Simulation summary

Calculations on W at the symmetric Σ11 (332)[1-10] tilt GB in face-centered cubic Cu (on Cu sites, solute coverage 3.34 atoms/nm²) with LAK + Landauer transport (remark: the same calculation in r2SCAN missed its lab check on pure metals' clean boundaries; may not be converged) yield a specific resistance added to the clean boundary's of 0.392 fΩ m², a specific resistance of 0.579 fΩ m², a mean electron reflection probability of 39.4 % and a Landauer conductance per area of 0.6799 ×10¹⁵ S/m².
With LDA + Landauer transport, we obtain for Co substituting for Si at the (011) twin boundary in MnP-type NiSi (3.01 solute atoms per nm²) (remark: the same calculation in r2SCAN missed its lab check on pure metals' clean boundaries; the solute hardly binds there; the solute's site lies off the boundary plane; what a magnetic solute adds depends strongly on the functional; may not be converged) a specific resistance added to the clean boundary's of 0.78 fΩ m², a specific resistance of 2.55 fΩ m², a mean electron reflection probability of 59.3 % and a Landauer conductance per area of 0.2328 ×10¹⁵ S/m².
With PBEsol+SOC + Landauer transport, we obtain for the bcc-W Σ11[1-10](332) STGB with B impurities (interstitial site, solute coverage 1.06 atoms/nm²) (remark: the same calculation in r2SCAN missed its lab check on pure metals' clean boundaries; the functionals differ widely on the added resistance; may not be converged) a specific resistance added to the clean boundary's of -0.19 fΩ m², a specific resistance of 1.77 fΩ m², a mean electron reflection probability of 58.3 % and a Landauer conductance per area of 0.3284 ×10¹⁵ S/m².
Calculations on W substituting for Al at the Σ9 (221)[1-10] symmetric tilt grain boundary in CsCl-type NiAl (4.06 solute atoms per nm²) with LAK + Landauer transport (remark: the same calculation in r2SCAN missed its lab check on pure metals' clean boundaries; a lower structure may exist; may not be converged) yield a specific resistance added to the clean boundary's of 0.4 fΩ m², a specific resistance of 1.58 fΩ m², a mean electron reflection probability of 62.5 % and a Landauer conductance per area of 0.3961 ×10¹⁵ S/m².
With r2SCAN + Landauer transport, we obtain for Ni at the Σ7 (321)[-111] symmetric tilt grain boundary in fcc Rh (substituting for Rh, 1.23 solute atoms per nm²) (remark: this method missed its lab check on pure metals' clean boundaries; what a magnetic solute adds depends strongly on the functional; the functionals differ on the solute's moment; may not be converged) a specific resistance added to the clean boundary's of -0.010 fΩ m², a specific resistance of 0.494 fΩ m², a mean electron reflection probability of 53.3 % and a Landauer conductance per area of 1.079 ×10¹⁵ S/m².
Calculations on ruthenium at a Σ5 (001) twist grain boundary in face-centered cubic iridium (on Ir sites, solute coverage 2.71 atoms/nm²) with PBEsol + Landauer transport (remark: the same calculation in r2SCAN missed its lab check on pure metals' clean boundaries; may not be converged) yield a specific resistance added to the clean boundary's of 0.029 fΩ m², a specific resistance of 0.629 fΩ m², a mean electron reflection probability of 56.2 % and a Landauer conductance per area of 0.8931 ×10¹⁵ S/m².
Calculations on nickel at the symmetric [1-10] tilt boundary Σ3 (112) of fcc aluminum (interstitial site, solute coverage 5.12 atoms/nm²) with PBEsol + Landauer transport (remark: the same calculation in r2SCAN missed its lab check on pure metals' clean boundaries; may not be converged) yield a specific resistance added to the clean boundary's of 0.214 fΩ m², a specific resistance of 0.510 fΩ m², a mean electron reflection probability of 43.3 % and a Landauer conductance per area of 0.8480 ×10¹⁵ S/m².
Calculations on the zinc-containing Σ = 13 (431)[-111] symmetrical tilt boundary in body-centred cubic Mo (on Mo sites, solute coverage 3.95 atoms/nm²) with PBEsol + Landauer transport (remark: the same calculation in r2SCAN missed its lab check on pure metals' clean boundaries; may not be converged) yield a specific resistance added to the clean boundary's of 0.16 fΩ m², a specific resistance of 0.930 fΩ m², a mean electron reflection probability of 53.3 % and a Landauer conductance per area of 0.5726 ×10¹⁵ S/m².
Calculations on Cl at the symmetric tilt GB in hcp Ru with boundary plane (11-24) and tilt axis [1-100] (on Ru sites, solute coverage 1.55 atoms/nm²) with PBEsol + Landauer transport (remark: the same calculation in r2SCAN missed its lab check on pure metals' clean boundaries; may not be converged) yield a specific resistance added to the clean boundary's of 0.036 fΩ m², a specific resistance of 0.777 fΩ m², a mean electron reflection probability of 57.7 % and a Landauer conductance per area of 0.7422 ×10¹⁵ S/m².
Calculations on Sn_Ru substitution at the Σ3 (111)[1-10] STGB in CsCl-type RuAl (solute concentration per unit boundary area: 1.62 nm⁻²) with PBEsol + Landauer transport (remark: the same calculation in r2SCAN missed its lab check on pure metals' clean boundaries; the solute hardly binds there; the solute's site lies off the boundary plane; may not be converged) yield a specific resistance added to the clean boundary's of 0.19 fΩ m², a specific resistance of 1.68 fΩ m², a mean electron reflection probability of 70.0 % and a Landauer conductance per area of 0.4157 ×10¹⁵ S/m².